First-principles data

With r²SCAN+rVV10, we obtain for LiCu₁₀Ta₄Ni₂S₁₆ (P4̄m2) a volumetric mass density of 5.16 g/cm^3, an E_hull (compound itself excluded from the hull) of 42 meV atom⁻¹, a cohesive energy of 4.80 eV per atom and a density of states at the Fermi energy of 0.25 per eV per atom.
Calculations on MoNiIrSi₂ (P1̄) with r²SCAN yield a volumetric mass density of 10.05 g/cm^3, an E_hull (compound itself excluded from the hull) of 100 meV atom⁻¹, a cohesive energy of 5.85 eV per atom and a density of states at the Fermi energy of 0.53 per eV per atom.
Calculations on In (Cmcm) with r²SCAN yield a volumetric mass density of 7.10 g/cm^3, a cohesive energy of 2.41 eV per atom and a density of states at the Fermi energy of 0.397 per eV per atom. Measurements on In (A6, I4/mmm) find a density of 7.31 g/cm³ (298 K). Measurements on In (I4/mmm) find a cohesive energy of 2.52 eV per atom (0 K).
Calculations on Li₅BiO (Cmcm) with r²SCAN yield a volumetric mass density of 3.79 g/cm^3, an E_hull (compound itself excluded from the hull) of 49 meV atom⁻¹ and a cohesive energy of 3.02 eV per atom.
Calculations on NaAgFe₂S₄ (Pc) with r²SCAN yield a volumetric mass density of 3.52 g/cm^3, an E_hull (compound itself excluded from the hull) of 6 meV atom⁻¹ and a cohesive energy of 3.81 eV per atom.
Calculations on MgRu₃Sb₃ (P6₁) with r²SCAN+rVV10 yield a volumetric mass density of 8.90 g/cm^3, an E_hull (compound itself excluded from the hull) of 59 meV atom⁻¹, a cohesive energy of 4.54 eV per atom and a density of states at the Fermi energy of 0.45 per eV per atom.
Calculations on FeSi3 (Fmmm) with r²SCAN yield a volumetric mass density of 4.38 g/cm^3, an E_hull (compound itself excluded from the hull) of 90 meV atom⁻¹, a cohesive energy of 4.79 eV per atom and a density of states at the Fermi energy of 0.26 per eV per atom.
Calculations on Na₄LiMnOF₅ (R3m) with r²SCAN+U yield a volumetric mass density of 2.98 g/cm^3 and an E_hull (compound itself excluded from the hull) of 64 meV atom⁻¹.
With r²SCAN, we obtain for Fe₆Rh₂Pt (P3̄m1) a volumetric mass density of 10.42 g/cm^3, a cohesive energy of 5.14 eV per atom and a density of states at the Fermi energy of 0.74 per eV per atom.
With r²SCAN+rVV10, we obtain for Mn₃As (Cmcm) a volumetric mass density of 6.88 g/cm^3, a cohesive energy of 3.66 eV per atom and a density of states at the Fermi energy of 0.34 per eV per atom.
Calculations on Hf₆Zr₂C (I4/mmm) with r²SCAN yield a volumetric mass density of 11.22 g/cm^3, an E_hull (compound itself excluded from the hull) of 113 meV atom⁻¹, a cohesive energy of 6.51 eV per atom and a density of states at the Fermi energy of 1.13 per eV per atom.
With r²SCAN+U, we obtain for GaTi3O6 (Pmma) a volumetric mass density of 4.21 g/cm^3, an E_hull (compound itself excluded from the hull) of 36 meV atom⁻¹ and a density of states at the Fermi energy of 0.09 per eV per atom.
With r²SCAN+U, we obtain for Cu₂B₂O₅ (C2/m) a volumetric mass density of 3.64 g/cm^3.
With r²SCAN, we obtain for YTa₃N₆ (P6₃/m) a volumetric mass density of 9.61 g/cm^3, an E_hull (compound itself excluded from the hull) of 97 meV atom⁻¹ and a cohesive energy of 7.01 eV per atom.
Calculations on Mo₅P₃ (Amm2) with r²SCAN+rVV10 yield a volumetric mass density of 8.09 g/cm^3, an E_hull (compound itself excluded from the hull) of 93 meV atom⁻¹, a cohesive energy of 5.54 eV per atom and a density of states at the Fermi energy of 0.58 per eV per atom.
Calculations on CdZn₂CrN₄ (I4̄) with r²SCAN yield a volumetric mass density of 5.99 g/cm^3, an E_hull (compound itself excluded from the hull) of 138 meV atom⁻¹ and a cohesive energy of 3.45 eV per atom.